Calculated properties

We ran DFT (r2SCAN) on NaV11Ga8C4 [C2] (no spin) and found that its ΔH_f is -0.32 eV/atom. When HoSbTe₃ [R3m] is calculated with r2SCAN+rVV10, the ΔH_f is -0.87 eV/atom. We ran r2SCAN+rVV10 on Ba₃Lu₂O₆ (barium lutetium oxide) [I4/mmm] and found that its ΔH_f is -3.34 eV/atom. When Sn₄PdCd₃Cu₈Te₈Se₈ [Imm2] is calculated with r2SCAN+rVV10, the ΔH_f is -0.29 eV/atom.